Simulation summary

ordered Hf0.8Zr0.2C (space group I4/mmm), neutral native Hf interstitial, 50-atom cell, μi = μi(pure element) by PET-OMAD-S (machine-learned potential) -> formation energy E_f 9.4 eV